## ordered MoS0.25Se1.75 (#156), (0001)-plane biaxial strain: +1.6%, cell clamped out of plane
optB88-vdW results
hole effective mass m_h* harmonically averaged over directions: 0.969 m0

## GeSn2N4 (#11), +2% [001] uniaxial strain
r2SCAN results
remark: doubtful
hole effective mass m_h* harmonically averaged over directions: 3.743 m0